Calculated properties

BaO12Sr3Ti4 (I4mm); DFT-r2SCAN; hole effective mass in the Fröhlich model: 1.8 m_e; Frohlich mass (electron): 0.81 m_e